Calculated properties

bare monoclinic ZrO2(001), surface Zr atom (bonded to 5 O, and to O of the adsorbate; 0.9 Å below the adsorbate-free surface's top heavy atom) beside reacted MeOH (split into CH3O (on Zr) and H (on O)), coverage 0.93 per nm² | HSE06 ΔSCF on r2SCAN+rVV10 geometries (remark: its lab check passed, but had no case like this; the surface is metastable, as it has a lower form; other products may be lower; less sure for a transition metal in a compound) | Zr 3d5/2 core-level shift with respect to the substrate line: 0.00 eV